Calculations on MnFeAl2 [P4/mmm] with r²SCAN (remark: metallic, and in good metals electrons carry most of the heat) yield a bulk-to-shear modulus ratio of 1.56, a longitudinal wave speed c_L of 6.58 km/s, a transverse elastic wave velocity v_t of 3.87 km/s, a mean sound velocity v_m of 4.29 km/s, a Θ_D of 538 K and a glass limit of κ_lat of 1.4 W/(m·K).